DFT results

formula	symmetry	functional	remark	energy of mixing from BeO and BeSe in the P63mc structure [meV/atom]
Be8SeO7	#156	r2SCAN+D3(BJ)	doubtful: it includes the strain energy of another functional's geometry	260.2